O vacancy with 2 added F atoms near the amorphous HfO$_2$/amorphous In$_3$GaZn$_2$O$_8$ interface, 0.1 Å into the amorphous HfO2 from interface 1 by r2SCAN (remark: one site in one model; one charge is only metastable; the glass itself may hold the carrier; the same calculation in HSE06 missed its lab check) → transition level above valence band of amorphous In3GaZn2O8 (+1/0) -0.35 eV
interstitial H near the a-Al$_2$O$_3$/a-In$_3$GaZn$_2$O$_8$ interface, 5.3 Å into the amorphous In3GaZn2O8 from interface 1, bonded to 1 O at charge +1, bonded to 1 In + 1 Zn at charge -1 by r2SCAN (remark: one site in one model; one charge is only metastable; the same calculation in HSE06 missed its lab check) → transition level above valence band of amorphous In3GaZn2O8 (+1/-1) 2.54 eV